Computed values

r2SCAN meta-GGA predicts that lutetium cobaltite perovskite (Pnma, no. 62) has a mass density of 9.44 g/cc, an energy relative to competing phases of 19 meV atom⁻¹ and a cohesive energy Ec of 6.10 eV atom⁻¹.
r2SCAN meta-GGA gives cobalt antimonate (P3̄1m, no. 162) a mass density of 6.36 g/cc, an energy relative to competing phases of 92 meV atom⁻¹ and a cohesive energy Ec of 4.41 eV atom⁻¹.
r2SCAN meta-GGA predicts that Cu2InAlO4 (P-3m1) has a mass density of 5.88 g/cc, an energy relative to competing phases of 122 meV atom⁻¹ and a cohesive energy Ec of 4.83 eV atom⁻¹.
r²SCAN+rVV10 gives La3 Sb5 Zr1 (P6₃/mcm, no. 193) a mass density of 7.24 g/cc, an energy relative to competing phases of -16 meV atom⁻¹, a cohesive energy Ec of 4.88 eV atom⁻¹ and a D(EF) of 0.35 per eV per atom.
rev-vdW-DF2 gives Ba2 Br2 C1 N2 (C2/m, no. 12) a mass density of 4.28 g/cc and an energy relative to competing phases of -23 meV atom⁻¹.
r2SCAN meta-GGA predicts that K1 Ni4 P2 (R3̄m, no. 166) has a mass density of 5.23 g/cc, an energy relative to competing phases of 58 meV atom⁻¹, a cohesive energy Ec of 4.19 eV atom⁻¹ and a D(EF) of 0.57 per eV per atom.
r²SCAN+rVV10 predicts that In4As3Te (I-42m) has a mass density of 5.43 g/cc, an energy relative to competing phases of 109 meV atom⁻¹, a cohesive energy Ec of 3.06 eV atom⁻¹ and a D(EF) of 0.30 per eV per atom.
r2SCAN meta-GGA predicts that ErNiRh2B (P4/mmm) has a mass density of 10.78 g/cc, an energy relative to competing phases of -31 meV atom⁻¹ and a D(EF) of 0.05 per eV per atom.
r2SCAN meta-GGA predicts that Ni4 P2 Zr1 (P4₂/mnm, no. 136) has a mass density of 7.65 g/cc, an energy relative to competing phases of -19 meV atom⁻¹, a cohesive energy Ec of 5.27 eV atom⁻¹ and a D(EF) of 0.82 per eV per atom.
r2SCAN meta-GGA predicts that α-cesium monoantimonide has a mass density of 4.38 g/cc, an energy relative to competing phases of -38 meV atom⁻¹ and a cohesive energy Ec of 2.23 eV atom⁻¹. Measurements on it find a density of 4.58 g/cm³ (X-ray).
r2SCAN meta-GGA predicts that lead(IV) sulfide (Fd3̄m, no. 227) has a mass density of 5.68 g/cc, an energy relative to competing phases of 374 meV atom⁻¹ and a cohesive energy Ec of 2.98 eV atom⁻¹.
OFR2 gives Fe13 Ge3 (Pm3̄m, no. 221) a mass density of 8.61 g/cc and a D(EF) of 0.87 per eV per atom.
r2SCAN meta-GGA gives Ag1 Sn1 Y1 (P6₃mc, no. 186) a mass density of 7.34 g/cc, an energy relative to competing phases of -80 meV atom⁻¹, a cohesive energy Ec of 4.08 eV atom⁻¹ and a D(EF) of 0.12 per eV per atom.
r2SCAN meta-GGA predicts that Ta2Nb2C3 (C2/m) has a mass density of 11.11 g/cc, an energy relative to competing phases of 10 meV atom⁻¹, a cohesive energy Ec of 8.07 eV atom⁻¹ and a D(EF) of 0.36 per eV per atom.
r2SCAN meta-GGA gives Lu4 O12 Zr3 (P1̄, no. 2) a mass density of 8.00 g/cc, an energy relative to competing phases of -18 meV atom⁻¹ and a cohesive energy Ec of 7.43 eV atom⁻¹.
r2SCAN meta-GGA gives pyrite-type palladium pernitride (Pa3̄, no. 205) a mass density of 7.02 g/cc, an energy relative to competing phases of 433 meV atom⁻¹, a cohesive energy Ec of 4.14 eV atom⁻¹ and a D(EF) of 0.038 per eV per atom.
r2SCAN meta-GGA predicts that C2 Si1 Ta4 (Cmcm, no. 63) has a mass density of 13.71 g/cc, an energy relative to competing phases of 65 meV atom⁻¹, a cohesive energy Ec of 8.02 eV atom⁻¹ and a D(EF) of 0.30 per eV per atom.
r2SCAN meta-GGA gives Hf5In (P4/mmm) a mass density of 12.74 g/cc, an energy relative to competing phases of 20 meV atom⁻¹, a cohesive energy Ec of 5.81 eV atom⁻¹ and a D(EF) of 0.87 per eV per atom.
r2SCAN meta-GGA gives Cs2 In7 Sb1 (P4̄m2, no. 115) a mass density of 5.95 g/cc, an energy relative to competing phases of 44 meV atom⁻¹, a cohesive energy Ec of 2.32 eV atom⁻¹ and a D(EF) of 0.46 per eV per atom.
r2SCAN meta-GGA predicts that N2 Sc9 Sn3 (P3̄m1, no. 164) has a mass density of 4.88 g/cc, an energy relative to competing phases of 17 meV atom⁻¹, a cohesive energy Ec of 5.02 eV atom⁻¹ and a D(EF) of 0.64 per eV per atom.
r²SCAN+rVV10 gives Cu1 Ge1 Si2 Sr2 (Pmm2, no. 25) a mass density of 4.48 g/cc, an energy relative to competing phases of 48 meV atom⁻¹, a cohesive energy Ec of 4.15 eV atom⁻¹ and a D(EF) of 0.31 per eV per atom.
r²SCAN+rVV10 gives Hg1 Pm4 S2 (P6₃/mmc, no. 194) a mass density of 7.35 g/cc, an energy relative to competing phases of 128 meV atom⁻¹ and a D(EF) of 0.56 per eV per atom.
r2SCAN meta-GGA gives beta-zinc diphosphide a mass density of 3.59 g/cc, an energy relative to competing phases of -121 meV atom⁻¹ and a cohesive energy Ec of 3.08 eV atom⁻¹. In the lab, it shows a density of 3.55 g/cm³ (β, monoclinic).
r²SCAN+rVV10 gives Cd1 Cs1 Er1 Te3 (Cmcm, no. 63) a mass density of 6.04 g/cc and an energy relative to competing phases of -20 meV atom⁻¹. Experimentally, it has a density of 6.016 g/cm³ (orthorhombic, calculated from X-ray cell).